Calculated properties

We ran PBEsol with spin–orbit coupling + Landauer transport on Ru at the (221)[1-10] Σ9 STGB of fcc Ir (solute in place of Ir, solute density per area 4.51 nm⁻²) (remark: the same calculation in r2SCAN missed its lab check on pure metals' clean boundaries; may not be converged) and found that its specific resistance added to the clean boundary's is 0.047 fΩ m², its specific resistance is 0.719 fΩ m², its mean electron reflection probability is 57.4 % and its Landauer conductance per area is 0.7983 ×10¹⁵ S/m². We ran r2SCAN + Landauer transport on Mn substituting for Ru at the Σ7 (321)[-111] symmetric tilt grain boundary in CsCl-type RuAl (1.0 solute atoms per nm²) (remark: this method missed its lab check on pure metals' clean boundaries; what a magnetic solute adds depends strongly on the functional; may not be converged) and found that its specific resistance added to the clean boundary's is -0.010 fΩ m², its specific resistance is 1.10 fΩ m², its mean electron reflection probability is 60.1 % and its Landauer conductance per area is 0.5447 ×10¹⁵ S/m². When the bcc Mo Σ7(321)[-111] symmetric tilt GB with Sc solute (solute in place of Mo, solute density per area 5.38 nm⁻²) is calculated with LAK + Landauer transport (remark: the same calculation in r2SCAN missed its lab check on pure metals' clean boundaries; the solute changed the boundary's structure; may not be converged), the specific resistance added to the clean boundary's is 0.178 fΩ m², the specific resistance is 0.980 fΩ m², the mean electron reflection probability is 52.9 % and the Landauer conductance per area is 0.5399 ×10¹⁵ S/m². We ran PBEsol + Landauer transport on Zn at the Σ7 (0001) twist grain boundary in hcp Ru (substituting for Ru, 2.26 solute atoms per nm²) (remark: the same calculation in r2SCAN missed its lab check on pure metals' clean boundaries; the solute changed the boundary's structure; may not be converged) and found that its specific resistance added to the clean boundary's is 0.226 fΩ m², its specific resistance is 0.851 fΩ m², its mean electron reflection probability is 58.8 % and its Landauer conductance per area is 0.6907 ×10¹⁵ S/m². When grain-boundary C in bcc W (Σ5 (001) twist) (interstitial segregant, 1.99 atoms/nm² of boundary) is calculated with r2SCAN + Landauer transport (remark: this method missed its lab check on pure metals' clean boundaries; may not be converged), the specific resistance added to the clean boundary's is -0.030 fΩ m², the specific resistance is 1.99 fΩ m², the mean electron reflection probability is 63.7 % and the Landauer conductance per area is 0.3209 ×10¹⁵ S/m². When Co at the Σ19 (331)[1-10] symmetric tilt grain boundary in fcc Cu (substituting for Cu, 0.9 solute atoms per nm²) is calculated with LDA + Landauer transport (remark: the same calculation in r2SCAN missed its lab check on pure metals' clean boundaries; the solute hardly binds there; the solute's site lies off the boundary plane; what a magnetic solute adds depends strongly on the functional; may not be converged), the specific resistance added to the clean boundary's is 0.069 fΩ m², the specific resistance is 0.315 fΩ m², the mean electron reflection probability is 26.8 % and the Landauer conductance per area is 0.8486 ×10¹⁵ S/m². We ran r2SCAN + Landauer transport on substitutional Ru on Al sites at the Σ3 (111)[1-10] STGB in CsCl-structured NiAl (solute coverage 3.52 atoms/nm²) (remark: this method missed its lab check on pure metals' clean boundaries; may not be converged) and found that its specific resistance added to the clean boundary's is 0.196 fΩ m², its specific resistance is 0.895 fΩ m², its mean electron reflection probability is 49.2 % and its Landauer conductance per area is 0.5490 ×10¹⁵ S/m². When Ru at the (221)[1-10] Σ9 STGB of fcc Rh (solute in place of Rh, solute density per area 2.31 nm⁻²) is calculated with r2SCAN + Landauer transport (remark: this method missed its lab check on pure metals' clean boundaries; may not be converged), the specific resistance added to the clean boundary's is 0.035 fΩ m², the specific resistance is 0.440 fΩ m², the mean electron reflection probability is 49.8 % and the Landauer conductance per area is 1.133 ×10¹⁵ S/m². We ran PBEsol + Landauer transport on Co substituting for Al at the Σ5 (310)[001] symmetric tilt grain boundary in L12 Al₃Sc (solute coverage 0.95 atoms/nm²) (remark: the same calculation in r2SCAN missed its lab check on pure metals' clean boundaries; may not be converged) and found that its specific resistance added to the clean boundary's is 0.060 fΩ m², its specific resistance is 1.82 fΩ m², its mean electron reflection probability is 51.4 % and its Landauer conductance per area is 0.2825 ×10¹⁵ S/m². When Cu on the Si site at the (011) twin boundary in MnP-type NiSi (solute coverage 3.01 atoms/nm²) is calculated with LAK + Landauer transport (remark: the same calculation in r2SCAN missed its lab check on pure metals' clean boundaries; the solute hardly binds there; the solute's site lies off the boundary plane; may not be converged), the specific resistance added to the clean boundary's is 0.62 fΩ m², the specific resistance is 2.51 fΩ m², the mean electron reflection probability is 58.4 % and the Landauer conductance per area is 0.2328 ×10¹⁵ S/m². When substitutional Ag on Al sites at the θ-CuAl₂ (112)[1-10] symmetric tilt boundary (solute coverage 1.21 atoms/nm²) is calculated with LAK + Landauer transport (remark: the same calculation in r2SCAN missed its lab check on pure metals' clean boundaries; may include another fault beside the boundary; a lower structure may exist; may not be converged), the specific resistance added to the clean boundary's is 0.024 fΩ m², the specific resistance is 0.637 fΩ m², the mean electron reflection probability is 38.3 % and the Landauer conductance per area is 0.6011 ×10¹⁵ S/m². When P on the Ti sublattice at the (101) twin in C54 TiSi₂ (coverage of 2.49 solute atoms per nm², with c the longest axis and a the shortest) is calculated with LAK + Landauer transport (remark: the same calculation in r2SCAN missed its lab check on pure metals' clean boundaries; the solute changed the boundary's structure; may not be converged), the specific resistance added to the clean boundary's is 0.178 fΩ m², the specific resistance is 1.14 fΩ m², the mean electron reflection probability is 42.5 % and the Landauer conductance per area is 0.3720 ×10¹⁵ S/m².